Al11Mn13Cu4Te32 (space group P-4, #81) was studied in a learned potential, quasi-harmonic to first order, on a structure that the potential relaxed and DFT didn't, where its mean linear thermal expansion at 300 K by a learned potential equals 5.8 10⁻⁶/K, its mean linear thermal expansion from 300 to 1000 K by a learned potential equals 6.3 10⁻⁶/K, its mean Grüneisen parameter at 300 K by a learned potential equals 0.54, its thermal pressure coefficient at 300 K by a learned potential equals 0.70 MPa/K, its thermal expansion along a at 300 K by a learned potential equals 8.0 10⁻⁶/K and its thermal expansion along b at 300 K by a learned potential equals 8.0 10⁻⁶/K.